The recoil ejection of AsCl from the surface of initially clean GaAs(110) with 1.5 Cl atoms added per nm² (COM kick to AsCl along the outward normal, E_recoil = 6.19 eV, 3 As-Ga bonds to slab, group's As at depth 1.99 Å from topmost atom, A_cell = 1.35 nm², T = 0 K, one run) was studied in r²SCAN molecular dynamics, where its normal kinetic energy of AsCl at 16.25 fs equals 5.55 eV, its normal kinetic energy of AsCl at 33.61 fs equals 4.30 eV, its normal kinetic energy of AsCl at 52.86 fs equals 3.10 eV, its normal kinetic energy of AsCl at 76.21 fs equals 2.06 eV, its normal kinetic energy of AsCl at 107.47 fs equals 1.16 eV and its normal kinetic energy of AsCl at 147.66 fs equals 0.67 eV. An O atom (bonded to 2 In and 1 Ga; 3.47 Å from the defect) at interstitial H (charge +1; as a hydroxyl; nearest metals Ga at 2.5 Å, Ga at 2.5 Å, Zn at 2.9 Å, In at 3.0 Å and In at 3.9 Å) in amorphous indium gallium zinc oxide with an atomic ratio of In:Ga:Zn = 1:2:1 was studied in LAK on r²SCAN geometries (remark: such values missed their lab check; a learned potential made the glass), where its ¹⁷O C_Q equals 5.30 MHz. perovskite SrSnO3 ((111) film at 0% biaxial strain, space group Pnma, pseudocubic axes a ≤ b ≤ c) was studied in r²SCAN+rVV10 (remark: this method missed its lab check; r2SCAN+rVV10 missed a lab check of how strain shifts anatase's soft mode), where its fraction of the b-axis ionic permittivity due to the soft mode equals 0.23 and its relative weight of the soft mode in the phonon part of the permittivity (E ∥ c) equals 0.23. Within LAK on r²SCAN geometries, F_O-doped MgZnO2 (Pmc21) at 6.25% site fraction, 2.6×10²¹ F/cm³ (ordered alloy, periodic array of neutral dopants, site beside 2 Mg and 2 Zn, at the undoped r2SCAN lattice, site symmetry m, no spin-orbit coupling) (remark: the same calculation in HSE06 missed its lab check; another form is close in energy, and other methods may prefer it) is found to have an absorption-edge blueshift of the pristine host in the rigid-band approximation (RBA) at equivalent electron doping of 1.577 eV, a rigid-band conductivity effective mass of the pure host at the same free-electron density of 0.596 m_0 and an unscreened ħω_p (undoped host, rigid bands, same electron concentration) of 2.47 eV. Within LAK on r²SCAN geometries, an O atom (bonded to 1 In, 1 Ga and 2 Zn; 2.92 Å from the defect) at an O vacancy holding one H (charge -1; as H on metal; the missing O was bonded to 1 In, 2 Ga and 1 Zn; nearest metals Ga at 1.5 Å, Zn at 1.7 Å, In at 2.4 Å, Ga at 2.5 Å and Ga at 2.9 Å) in am-InGaZnO4 (remark: such values missed their lab check; a learned potential made the glass; it may ionize in a larger cell; metals trap two of the electrons, and in HSE06 such forms are almost never as stable as charge +1; the sign means little, as η is near 1) is found to have a ¹⁷O C_Q of -2.10 MHz. Within PW6B95-D3(BJ)//ωB97X-D3(BJ), the protolytic ligand substitution of HfI4(g) with (CH3)3CNH2(g) that produces Hf((CH3)3CNH)I3(g) and releases HI(g) (remark: the same calculation in ωB97M-V missed its lab check on activation energies) is found to have an enthalpic barrier at 298 K from infinitely separated reactants along the singlet reaction path of 48.0 kJ/mol. The recoil ejection of SiO2 from the surface of Si0.5Ge0.5(100)-(2×1) with one H on each dimer atom, then O added at 3.3 per nm² (E_kick = 16.15 eV away from the surface along its normal, on SiO2 as a whole incl. bridging ligands, single run, 1 Si-Ge, 1 Si-O and 2 O-Si anchoring bonds, Si 2.69 Å below the topmost atom, 1.22 nm² cell, 0 K) was studied in r²SCAN molecular dynamics, where its θ of ejected SiO (from the normal, on clearing the surface) equals 55 deg, its lateral KE of the ejected SiO as it comes clear equals 1.28 eV, its kinetic part of the SiO rovibrational energy at escape equals 0.70 eV, its slab KE as the SiO fragment clears the surface equals 2.72 eV and its largest substrate-atom displacement u_max at the instant the emitted SiO gets clear equals 1.50 Å. Within PBEsol on HSE06 geometries, La on Hf's site next to Sc on Hf's site in HfZrO4 (Pc) (polar orthorhombic phase, Hf and Zr in alternate (001) planes, charge -1, spin 1/2, about C1 symmetry) (remark: this charge is never the stable one) is found to have a net spin magnetization summed over all Hf sites of 0.00 electrons, a net spin magnetization summed over all La sites of 0.04 electrons, a net spin magnetization summed over all O sites of 0.98 electrons, a net spin magnetization summed over all Sc sites of -0.01 electrons and a net spin magnetization summed over all Zr sites of 0.00 electrons. Within HSE06-D3//r²SCAN+rVV10, pyridine adsorbed on bare zinc-blende ZnS(110) (associative (non-dissociative) adsorption at 0.82 nm⁻²) (remark: the same calculation in r2SCAN+rVV10 missed its lab check) is found to have an adsorption energy (negative if bound) of -1.34 eV. Within r2SCAN, an O atom (bonded to 1 In and 2 Zn; to 2 In and 2 Zn without the defect; 3.00 Å from the defect) at an O vacancy holding one H (charge -1; as H on metal; the missing O was bonded to 4 Zn; nearest metals Zn at 1.7 Å, Zn at 1.7 Å, Zn at 1.9 Å, Zn at 2.3 Å and Zn at 3.2 Å) in amorphous In-Zn oxide (In:Zn = 1:2) (remark: not checked against measurements; a learned potential made the glass; it may ionize in a larger cell; metals trap two of the electrons, and in HSE06 such forms are almost never as stable as charge +1; without the cell's charged background, about 0.2 eV higher per unit of positive charge; with the core hole its sign may differ) is found to have an initial-state O 1s core-level shift (CLS) from the mean O binding energy in the defect-free film of -0.04 eV and an initial-state chemical shift of the O 1s XPS binding energy from the same atom's defect-free value of -0.20 eV. Vacancy-mediated Nb diffusion in cubic AlNi (Pm-3m, No. 221) (Al sublattice, paired with V_Al, rich limits at the elemental references or the onset of spontaneous vacancy formation, other compounds not considered) was studied in RPBE on r²SCAN geometries (remark: the same calculation in r2SCAN missed its lab check; an upper bound; diffusion in real samples may be far faster), where its diffusion activation energy at the equilibrium vacancy concentration under Ni-rich conditions equals 2.30 eV and its diffusion activation energy at the equilibrium vacancy concentration under Al-rich conditions equals 3.34 eV. Within r²SCAN molecular dynamics, the recoil ejection of SiF from the surface of α-cristobalite SiO2(101) with a single-silanol density of 4.9 nm⁻², plus 0.6 HF/nm² (COM kick to SiF along the outward normal, E_recoil = 27.94 eV, 3 Si-O bonds to slab, group's Si at depth 3.13 Å from topmost atom, A_cell = 1.63 nm², T = 0 K, one run) is found to have a force on SiF at 5.08 fs (positive back toward the surface) of 10.21 eV/Å, a force on SiF at 10.34 fs (positive back toward the surface) of 12.56 eV/Å, a force on SiF at 16.95 fs (positive back toward the surface) of 7.87 eV/Å, a force on SiF at 24.15 fs (positive back toward the surface) of 5.60 eV/Å, a force on SiF at 32.2 fs (positive back toward the surface) of 3.51 eV/Å and a force on SiF at 41.64 fs (positive back toward the surface) of 3.09 eV/Å. The reaction NH2(surface) + 1/2 Br2(g) → Br(surface) + 1/2 N2(g) + H2(g) on GaN(0001) having three Ga–NH2 and one Ga–NH3 per four top-layer Ga atoms, with 8.6 Ga–NH2 per nm² then converted to Ga–Br (A = 1.05 nm² per surface cell) was studied in rev-vdW-DF2//r²SCAN+rVV10 (remark: not checked against measurements; a rebuilt layer, which a real surface needn't reach; the polar slab has an unscreened field), where its cumulative average reaction energy up to this coverage, starting from zero equals -0.21 eV. Within rev-vdW-DF2, the reaction TiCpCl3* → TiCpCl2* + Cl* on Si-terminated C49-TiSi2(021) (axes a < c < b) (remark: this method missed its lab check; an adsorbed state has a lower form, perhaps behind a barrier; DFT didn't follow the whole path) is found to have an Ea from the adsorbed reactant of 0.15 eV. Within r²SCAN+rVV10, the etch reaction MnCl2(s) + HBr(g) → MnClBr(g) + HCl(g) of periodic bulk crystal of MnCl2 (R-3m) is found to have an energy change of the overall reaction per etched atom of 2.19 eV. the Zn-doped Σ13 (431)[-111] symmetric tilt grain boundary of bcc Mo (substitutional at Mo site, 3.95 solute atoms/nm²) was studied in r²SCAN + Landauer transport (remark: this method missed its lab check on pure metals' clean boundaries; may not be converged), where its increase in resistance-area product over the clean boundary equals 0.154 fΩ m², its specific resistance (resistance × area) equals 0.964 fΩ m², its mean reflection coefficient for electrons equals 53.3 % and its G/A (Landauer) equals 0.5524 ×10¹⁵ S/m². SiH2CH3 adsorbed on Ru/Si-terminated CsCl-type RuSi(110) precovered with 14.4 Si per nm² (lateral cell area: 0.97 nm²) was studied in RPBE//rev-vdW-DF2 (remark: the same calculation in rev-vdW-DF2 missed its lab check on clean surfaces; the surface itself rearranges), where its formation energy (gas-phase references: CH4, SiH4, H2) equals 0.32 eV and its change in adsorbate binding energy from the clean surface (positive = weakened, negative = strengthened) equals 0.75 eV. An F atom (bonded to C; F-C 1.31 Å; one of 2 alike) of intact adsorbed hexafluorobutadiene on bare MgO(100) (coverage 0.71 per nm²) was studied in HSE06 ΔSCF on r²SCAN+rVV10 geometries (remark: its lab check passed, but had no case like this; at best metastable, as a reacted form is lower), where its binding energy Eb of the fluorine 1s level with respect to the vacuum level of the surface without adsorbates (calibrated to one measured line) equals 692.77 eV. Within ωB97X-D3(BJ), gaseous Zr(GeH3)(NMe2)3⁻ (doublet, anion of: tris(dimethylamido)(germyl)zirconium) is found to have a r(Zr-Ge) of 2.770 Å, a minimum center–ligand bond length r(Zr–N) of 2.089 Å, a longest Zr–N distance from the central atom to a ligand of 2.107 Å, a smallest ∠(Ge–Zr–N) of 99 deg, a largest angle subtended at Zr by Ge and N of 114 deg and a smallest nitrogen–zirconium–nitrogen angle of 106 deg. diffusion of the interstitial C along the coincidence interface of C54 TiSi2(001) with Ti-terminated TiN(111) (interface built from 7 and 19 surface cells respectively, rotated 4.2° relative to each other, TiN strain components -3.1% and -3.6%, shortest cell edge a and longest c) was studied in r2SCAN (remark: this method missed its lab check; an idealized interface; the host has moments that may be an artifact; not relaxed in its magnetic state; the interface was relaxed in a higher electronic state), where its segregation energy referenced to the identical defect in bulk TiSi2 (negative values favor segregation) equals -2.47 eV. diffusion of the pair of substitutional Cl and a vacancy on Si sites along the (211) twin boundary in C11b WSi2 was studied in r2SCAN (remark: not checked against measurements), where its migration barrier Em, [1-20] direction equals 2.63 eV, its migration barrier Em, [21-5] direction equals 2.63 eV and its minimum migration barrier over directions, relative to the bulk value equals 1.07 eV. gaseous Sn(CH2tBu)Cl3 (name: trichloro(neopentyl)tin) was studied in binary-encounter-Bethe (BEB) theory on G0W0 levels//ωB97X-D3(BJ) (remark: not checked against measurements), where its peak position of the electron-impact ionization cross section equals 70 eV. Within r²SCAN+rVV10, an MFM capacitor at V = 0 (film: Pca21 ZrO2 (001), both electrodes: MoN (0001) with Mo termination) (8 cation layers, mismatch taken up by straining the NiAs-type MoN, abrupt interfaces, no domain walls, P = 0 taken at cubic fluorite) (remark: this method missed its lab check; the electrode is strained by up to 7.6%; includes any change in the interface's bonding) is found to have a ΔΦB for electrons (P away from electrode − P toward electrode) of -0.92 eV and an effective electrode screening length (λ_eff) of -0.062 Å. Within r²SCAN+rVV10 with PBEsol's Born charges and ε∞, a (001) superlattice of anatase TiO2 and SiO2 (2 and 1 cation planes in turn, stress-free, space group C2/c, the ideal anatase cell's axes a ≤ b, single domain at 0 K and fixed strain) (remark: this method missed its lab check) is found to have an avg. static dielectric constant κ of 17.0, a static εr normal to the layers of 13.0, a static relative permittivity along the a axis of 18.9, a b-axis static dielectric constant of 18.9 and a static dielectric constant along c of 13.1. missing O atom near the interface of amorphous ZrO2 with amorphous SiO2 (layer: amorphous ZrO2, distance from interface 2: 2.0 Å, bonded atoms: 3 Zr) was studied in r2SCAN (remark: one site in one model; one charge is only metastable; the glass itself may hold the carrier; not converged with the cell's size; a lower structure may be missing; the same calculation in HSE06 missed its lab check), where its thermodynamic charge-state transition energy (+2/+1) measured from the valence band top of amorphous ZrO2 equals 4.07 eV. Within r²SCAN+rVV10//rev-vdW-DF2, Si2H6* → SiH3SiH2* + H* on Ni/Si-terminated NiSi(111) with 1.9 (EtCp) per nm² already adsorbed (lateral cell area: 1.54 nm²) (remark: not checked against measurements) is found to have a reaction energy with each species adsorbed separately of -1.48 eV. Within HSE06 on r²SCAN+rVV10 geometries, layered hexagonal (held flat) GaN with Ca on 16.7% of the cation sites and Si on 16.7% of the cation sites (clamped to the wurtzite phase's (0001) plane at -2% biaxial strain, one quasi-random Ga32Ca8Si8N48 cell) (remark: this method missed its lab check) is found to have a computed bandgap energy (counting any defect levels) of 1.87 eV. Within rev-vdW-DF2, CH2CH2OH adsorbed on Ru(0001) precovered with 1.3 dmbd per nm² (1.59 nm² cell, dmbd: 2,3-dimethylbutadiene) (remark: this method missed its lab check on clean surfaces) is found to have a formation energy (gas-phase references: CH4, H2O, H2) of 1.41 eV. An O atom (in a molecule with no bond to the surface; bonded to C and Hf; accepting an H bond from O) of intact adsorbed Hf(MeCp)2Me(OMe) on hydroxylated α-Al2O3(0001), with 15.3 bridging OH per nm² (coverage 0.73 per nm²) was studied in PBEsol ΔSCF on r²SCAN+rVV10 geometries (remark: its lab check passed, but had no case like this), where its binding energy Eb of the oxygen 1s level with respect to the vacuum level of the surface without adsorbates (calibrated to one measured line) equals 535.72 eV and its ΔBE(O 1s) vs. the substrate peak equals 1.38 eV. Within LAK on r²SCAN geometries, an O atom (neighbours Zn at 1.93 Å (which has 4 O), Zn at 1.96 Å (4 O), In at 2.03 Å (5 O); 3.91 Å from the defect) at an O vacancy holding one H (charge +1; as H on metal; the missing O was bonded to 1 In and 2 Zn; nearest metals Zn at 1.9 Å, Zn at 1.9 Å, In at 2.8 Å, Ga at 3.2 Å and Ga at 3.4 Å) in amorphous In-Ga-Zn oxide (In:Ga:Zn = 1:1:2) (remark: such values missed their lab check; a learned potential made the glass) is found to have a ¹⁷O C_Q of 4.54 MHz and an asymmetry parameter η of the electric field gradient tensor of 0.59. An In atom (bonded to 5 O at 2.05 to 2.21 Å; 1.8 Å from the defect's centre; 1.4 Å into the amorphous InGaZnO4 from the interface) at a Ga vacancy with added H (charge -2; 1.1 Å into the amorphous InGaZnO4 from the interface) in a stack of model 2 of the amorphous SiO2/amorphous InGaZnO4 heterostructure was studied in HSE06 ΔSCF (remark: atoms' shifts narrowly missed their lab check; one small model of the interface; includes a wider rearrangement of the stack; atoms move off their sites), where its ΔBE(In 3d) vs. the interior mean of defect-free amorphous InGaZnO4 equals -0.39 eV. gaseous InHF2 (name: difluorohydridoindium) was studied in binary-encounter-Bethe (BEB) theory on G0W0 levels//ωB97X-D3(BJ) (remark: not checked against measurements), where its total ionisation cross section σ_ion for 15 eV electrons equals 0.269 Å², its total ionisation cross section σ_ion for 20 eV electrons equals 1.46 Å², its total ionisation cross section σ_ion for 30 eV electrons equals 3.36 Å², its total ionisation cross section σ_ion for 50 eV electrons equals 5.56 Å², its total ionisation cross section σ_ion for 70 eV electrons equals 6.45 Å² and its total ionisation cross section σ_ion for 100 eV electrons equals 6.83 Å².